DFT results

HCOOH* decomposition to COOH* + H* over Ru(0001) in the presence of coadsorbed ethylcyclopentadienyl (EtCp) at 1.3 nm⁻² (1.59 nm² cell) was studied in RPBE//rev-vdW-DF2 (remark: not checked against measurements), where its reaction energy (each species adsorbed separately) equals -0.47 eV.
Within r2SCAN meta-GGA, a defect pair of B replacing Mg and B replacing Mg in MgO (charge 0, C2 symmetry, local vibrational mode: the 4th highest of 6, shared by the defect's B and B) (remark: its lab check passed, but had no case like this; the structure may be metastable in r2SCAN) is found to have a harmonic wavenumber of 774 cm-1 and a harmonic wavenumber (¹⁰B in place of ¹¹B at both of the defect's B) of 798 cm-1.
Within ωB97M(2)//PBE0-D3(BJ), the gas-phase reaction Zr(NEtMe)4 → Zr(NHMe)(NEtMe)3 + C2H4 (remark: not checked against measurements) is found to have an activation enthalpy at 298 K (one step) of 265.6 kJ/mol.
Within r2SCAN+rVV10, Bi-doped tetragonal (P42/nmc) ZrO2 with Bi on 12.5% of cation sites and compensating vacancies on 3.12% of O sites (stress-free, one quasi-random Zr28Bi4O62 cell) (remark: not checked against measurements; the tetragonal cell is distorted, and is tetragonal only on average) is found to have a mean optical permittivity of 5.28.
Within PBEsol (partly with r2SCAN force constants) + T-matrix and Boltzmann transport, Nb replacing In in bixbyite In2O3 (C2-symmetric In site, charge +2, no free-carrier scattering, 1e20 defects/cm³) (remark: the same calculation in r2SCAN missed its lab check on dopants that give free carriers; the defect's scattering is probably a little low) is found to have a lattice thermal conductivity at 200 K of 19.1 W/(m K), a lattice thermal conductivity at 400 K of 8.63 W/(m K) and a lattice thermal conductivity at 600 K of 5.83 W/(m K).
Within PBEsol ΔSCF on HSE06 geometries, a Si atom (bonded to 3 O at 1.61 to 1.64 Å and 1 Si at 2.42 Å; 1.4 Å from the defect's centre; 4.1 Å into the amorphous SiO2 from the interface) at an O vacancy (charge 0; 3.3 Å into the amorphous SiO2 from the interface) in a stack of orthorhombic Hf0.5Zr0.5O2(100) slab supported on non-crystalline SiO2 (remark: atoms' shifts narrowly missed their lab check; one small model of the interface; the alloy is an ordered stand-in; the frozen core made Si's shifts 12% too large in test molecules) is found to have a core-level Si 2p binding-energy shift (relative to the same atom without the defect) of -0.57 eV, an initial-state part of the Si 2p shift (relative to the same atom without the defect) of -0.11 eV and a final-state (screening) part of the Si 2p shift (relative to the same atom without the defect) of -0.46 eV.
SiHCl3 adsorbed on Ir(111), with a quarter layer of O in fcc hollows (2×2) (coverage 0.98 per nm², intact) was studied in r2SCAN+rVV10 (remark: partly dissociated, with a bond stretched by over 18%; at best metastable, as a reacted form is lower in r2SCAN+rVV10), where its deformation energy of the surface equals 0.39 eV, its deformation energy of the adsorbate equals 3.51 eV, its interaction energy of the deformed adsorbate and surface equals -5.13 eV, its nonlocal dispersion term of the adsorption energy equals -0.71 eV, its zero-point energy change on adsorption equals 0.01 eV and its highest harmonic wavenumber of the adsorbate equals 2274 cm-1.
Interstitial Au in α-Al2O3 (R-3c) (net spin 1 μB at charge +2 and 0 μB at charge +1) was studied in DD-r2SCAN (remark: the same atoms are lower as another defect; it has rearranged away from the named sites; from an extrapolated curve; such barriers missed their lab check, and real ones can be far lower), where its classical capture barrier from the configuration-coordinate curves (hole capture at charge +1) equals 1.82 eV.